Task: estimate the DFT-HSE06 result for hexagonal AgC₂Hf₄S (space group #187).
Answer: electronic DOS in a window of about ±0.2 eV centered on the Fermi energy 0.406 states/eV per atom

Task: estimate the DFT-PBEsol result for NbW2Ir3 (space group P4/mmm).
Answer: electronic DOS in a window of about ±0.2 eV centered on the Fermi energy 0.614 states/eV per atom, G_VRH 176.1 GPa, Hill-averaged Young's modulus 448.9 GPa, C11 646.7 GPa, C12 114.2 GPa and C13 224.6 GPa

Q: What does vdW-DF2 give for rhombohedral Al₃AsInN₃ (space group #160) (biaxially strained by +0.75% in the (0001) plane)?
A: The electronic DOS in a window of about ±0.2 eV centered on the Fermi energy is 0.113 states/eV per atom, the strain energy is 0.971 meV atom⁻¹ and the mean in-plane stress σ_∥ (positive = tensile) is 1.440 GPa.

Q: What does DFT-PBEsol give for MgCu3B (space group Amm2)?
A: The electronic DOS in a window of about ±0.2 eV centered on the Fermi energy is 0.368 states/eV per atom, the Drude plasma energy ħω_p averaged over directions is 6.337 eV and the bulk resistivity × MFP, directional mean is 9.430 10⁻¹⁶ Ω m².

Task: estimate the DFT-r2SCAN result for tetragonal AgCdSc₂ (space group #123) (lattice fixed to that of CdY₂Ag).
Answer: electronic DOS in a window of about ±0.2 eV centered on the Fermi energy 0.857 states/eV per atom and average Fermi velocity 3.617 10⁵ m/s

Q: What does SOGGA11 give for hexagonal GaHf₄N₂Zn (space group #187)?
A: The electronic DOS in a window of about ±0.2 eV centered on the Fermi energy is 0.333 states/eV per atom.

Q: What does WC give for hexagonal AuCd₅ (space group #189)?
A: The electronic DOS in a window of about ±0.2 eV centered on the Fermi energy is 0.210 states/eV per atom.

Task: estimate the PBEsol+SOC result for tetragonal Al₃Mn₂V (space group #123).
Answer: electronic DOS in a window of about ±0.2 eV centered on the Fermi energy 0.598 states/eV per atom, maximum local spin moment 2.361 Bohr magnetons and maximum absolute site-resolved orbital moment m_orb 0.025 Bohr magnetons